Simulation summary

r2SCAN run on monoclinic gallium sesquioxide, Mn-for-Ga substitution (Mn_Ga), octahedral Ga site, neutral charge state with 4 unpaired electrons finished: distance from Mn to O (the 4th nearest O) = 2.04 Å, stretching force constant between Mn and O (the 4th nearest O) = 3.6 eV/Å², distance from Mn to O (the 5th nearest O) = 2.07 Å, stretching force constant between Mn and O (the 5th nearest O) = 3.7 eV/Å², distance from Mn to O (the 6th nearest O) = 2.21 Å, stretching force constant between Mn and O (the 6th nearest O) = 1.0 eV/Å²